First-principles data

compound	symmetry	functional	resistivity times mean free path along worst axis [×10⁻¹⁶ Ω m²]
gold(I) fluoride	Pnma, #62	r²SCAN+rVV10	642
ScHf2Zn2	Cmcm	r2SCAN meta-GGA	75.5
CuAgAu2	P4/mmm	r2SCAN meta-GGA	10.6
NbV$_{5}$C$_{3}$	C2/m, #12	r2SCAN meta-GGA	14.0